Computed values

Ti4Ta2Ge5 (space group Ibam) was studied in r²SCAN, where its G-modulus equals 94 GPa and its Young's modulus E equals 235 GPa.
VMo$_3$O$_6$ (space group R3) was studied in r²SCAN+U, where its G-modulus equals 59 GPa and its Young's modulus E equals 161 GPa.